First-principles data

Q: What does PW91 give for a two-dimensional (2D) nanosheet of SnZrS₄?
A: The ionization potential is 6.66 eV.

Task: estimate the DFT-PBE result for NiPdGeSi (Pm, monoclinic) (+1.5% (001) biaxial strain).
Answer: electronic DOS in a window of about ±0.2 eV centered on the Fermi energy 0.254 states/eV per atom, elastic strain energy 3.836 meV per atom and half-trace of the in-plane stress tensor (compression negative) 2.695 GPa

Task: estimate the DFT-PBEsol result for Zr₂HfN₃ (I4/mmm, tetragonal).
Answer: D_calc 9.570 g cm⁻³ and average nearest-neighbor distance ⟨d_NN⟩ 2.240 Å

Task: estimate the DFT (LDA) result for AgSn2As2 (R-3m).
Answer: electronic DOS in a window of about ±0.2 eV centered on the Fermi energy 0.357 states/eV per atom

Task: estimate the DFT-PBEsol result for barium disulfide (BaS₂) (C2/c, monoclinic) (+1% (001) biaxial strain).
Answer: static relative permittivity 10.2

Q: What does DFT-PBE give for CdCaF₄ (P4/mmm, tetragonal) (-1.6% (100) biaxial strain) (remark: without LO-TO splitting)?
A: The highest Γ-point phonon frequency is 390 cm^-1.

Q: What does revTPSS give for a two-dimensional (2D) nanosheet of ordered Sn₀.₅Ge₀.₅Bi₂Te₄?
A: The ionization potential is 4.98 eV.

Q: What does HSE06@PBE give for Ge2Y2Te5 (P-3m1) (+3% biaxial strain in the (0001) plane)?
A: The computed energy gap is 1.12 eV.

Task: estimate the DFT-PBE result for Si₂GeN₄ (P2₁/m, monoclinic) (ε_[100] = +2%, uniaxial) (remark: doubtful: it includes the strain energy of another functional's geometry).
Answer: elastic strain energy -1.891 meV per atom

Task: estimate the DFT-PBE result for VZrN₂ (Pmm2, orthorhombic).
Answer: computed energy gap 0.00 eV

Task: estimate the PET-MAD-S 1.6+D3(BJ) (machine-learned potential) result for TiSi₃C₄ (P3m1, trigonal) (+0.8% (0001) biaxial strain).
Answer: mean atomic volume 11.0 Å³/atom

Q: What does BLYP give for Ga₃Li (Pm3̄m, cubic)?
A: The Poisson's ratio (Hill) is 0.375, the longitudinal acoustic velocity (polycrystalline average) is 2.958 km/s, the aggregate shear-wave velocity V_S is 1.324 km/s and the Debye temperature from elastic wave velocities is 166.2 K.

Task: estimate the WC result for CuCo (P6̄m2, hexagonal) (-1.6% (101̄0) biaxial strain).
Answer: electronic DOS in a window of about ±0.2 eV centered on the Fermi energy 1.042 states/eV per atom, mean magnitude of the group velocity on the Fermi surface 3.105 10⁵ m/s, spin polarization near the Fermi level -66.14 % and max. atomic spin moment m_s 1.611 μ_B

Task: estimate the SevenNet-0 (machine-learned potential) result for VMnO₃ (R3̄, rhombohedral).
Answer: mean atomic volume 11.1 Å³/atom

Task: estimate the DFT-r2SCAN result for Al₃Ga₃P₄As₂ (Pmm2, orthorhombic).
Answer: E_f -0.59 eV/atom

In experiments on GaAs (phase not stated), the hole mass is 0.082 m_e (smallest effective mass).
Task: estimate the DFT-r2SCAN result for WZ gallium arsenide.
Answer: harmonic mean of the directional hole effective masses 0.139 m_0

Q: What does DFT-PBE give for MnCdAsCl (R3m, rhombohedral) (-2% (101̄0) biaxial strain) (remark: not the ground state)?
A: The lattice parameter a is 4.325 Å, the unit-cell edge length c is 20.74 Å, the D_calc is 4.222 g cm⁻³, the average nearest-neighbor distance ⟨d_NN⟩ is 2.533 Å, the shortest center-to-vertex distance in the Mn coordination polyhedron is 2.504 Å and the maximum distance from Mn to its first-shell neighbors is 2.560 Å.

Task: estimate the PBE+D3(BJ) result for InAl2P2As (P3m1).
Answer: computed energy gap 0.82 eV

Q: What does HSE06@PBE give for a two-dimensional (2D) nanosheet of ordered Sb₂S₀.₅SeTe₁.₅ (remark: doubtful)?
A: The E_vac − E_CBM is 4.43 eV.

Task: estimate the DFT-PBEsol result for Y2Al5BN8 (P3m1) (at 3 GPa).
Answer: computed energy gap 1.59 eV

Q: What does PBE+D3(BJ) give for ordered ZrSSe₀.₅Te₀.₅ (P3m1, trigonal)?
A: The mean atomic volume is 23.8 Å³/atom.

Task: estimate the SevenNet-0 (machine-learned potential) result for CdTaO3 (Pm-3m).
Answer: longitudinal acoustic velocity (polycrystalline average) 5.195 km/s, aggregate shear-wave velocity V_S 2.313 km/s and Debye temperature from elastic wave velocities 330.7 K

Q: What does DFT-r2SCAN give for ordered PbZr₀.₅Ti₀.₅O₃ (P4/mmm, tetragonal) (starting from the P4/mmm structure)?
A: The harmonic mean of the directional hole effective masses is 0.472 m_0.

Q: What does SCAN give for a sheet of Mo2S3Se (+1.5% uniaxial strain along a shortest lattice vector, other dimensions held)?
A: The average electron effective mass is 0.43 m_0.